Calculated properties

With r2SCAN+SOC, we obtain for the $\mathrm{In_{Pb}}$ defect in Zr$_{5}$Pb$_{3}$Sb (zirconium lead antimonide) (P6$_{3}$/mcm) (sublattice concentration 1/12) (remark: doubtful: it includes the strain energy of another functional's geometry) a substitution energy of 0.04 eV.